## MnPt2Se6, As substituting for Se (next to 1 Mn and 2 Pt) in a sheet, 1 in 18
DFT (r2SCAN) results
work function Φ: 5.53 eV

## tetragonal TaCu₅(110) surface in No. 123, thickness t = 7.7 Å
r²SCAN+D3(BJ)-ATM+SOC results
work function Φ: 4.53 eV

## Y₃PSe₂, film with its surfaces parallel to the (101̄0) planes, film thickness ~14 Å, {211}-oriented with respect to the parent cubic axes, La in place of the outermost Y
hybrid DFT (HSE06) results
work function Φ: 2.71 eV

## monoclinic RhAsP(001) surface in No. 14, thickness t = 11.0 Å
DFT (r2SCAN) results
work function Φ: 4.98 eV